Computed values

Q: What does DFT-PBE give for the (100) surface of ordered Zr0.5Ti0.5Si (space group Pmn2_1) (7.5 Å thick)?
A: The DOS near E_F (about ±0.2 eV) is 0.612 states/eV per atom.

Q: What does DFT-r2SCAN give for a neutral molybdenum vacancy defect in MoTi (space group Cmmm) (32-atom supercell, Mo-rich conditions) (remark: doubtful: it includes the strain energy of another functional's geometry)?
A: The formation energy E_f is 2.56 eV.

Task: estimate the DFT (LDA) result for the (010) surface of GeNiPdSi (space group Pmn2_1) (5.5 Å thick).
Answer: E_surf 1.69 J/m2

Task: estimate the PBE+D3(BJ) result for a two-dimensional crystal of 3R-tantalum carbosulfide (space group R-3m) (layer count 1).
Answer: DOS near E_F (about ±0.2 eV) 0.266 states/eV per atom

Q: What does PET-OMat-S (machine-learned potential) give for AlN3Sc2 (space group C2/m)?
A: The bulk elastic modulus is 209 GPa.

Q: What does DFT-PBE give for the (110) surface of B2Co3Ni (space group Fmm2) (7.2 Å thick)?
A: The total magnetic moment per atom is 0.53 Bohr magnetons per atom.

Task: estimate the DFT-PBE result for Eu2Cl3F (space group Pn-3m) (remark: doubtful: it includes the strain energy of another functional's geometry).
Answer: excess enthalpy over a mechanical mixture of Fm-3m EuF2 and Fm-3m EuCl2 113.9 meV per atom

Task: estimate the PET-OMAD-S+D3(BJ) (machine-learned potential) result for the (110) surface of ordered Sr0.5Ca0.5 (space group P4/mmm) (14.4 Å thick).
Answer: E_surf 0.51 J/m2

Q: What does DFT-PBEsol give for the (10-10) surface of N3NbTi2 (space group P-3m1) (10.4 Å thick)?
A: The workfunction is 3.95 eV.

Task: estimate the PW91 result for O substituting for N (next to 1 Al and 4 Sc) in ScAl2N3 (space group P-3m1) (1 in 18) (remark: doubtful: it includes the strain energy of another functional's geometry).
Answer: substitutional energy -2.28 eV

Q: What does HSE06@PBE give for a (110) film of InAs (about 9 Å thick, with Sb for the outermost As)?
A: The ionization potential (IP) is 4.74 eV.

Q: What does HSEsol give for Ag8OS3 (space group F-43m) (remark: doubtful: it includes the strain energy of another functional's geometry)?
A: The excess enthalpy over a mechanical mixture of Pn-3m Ag2O and Pn-3m Ag2S is 30.54 meV per atom.